{"formula": "silver gallium oxide", "sg": "P3m1", "case": "(11-20) slab, 4.7 Å thick film", "xc": "DFT (PBE)", "electron affinity (EA) [eV]": 4.99}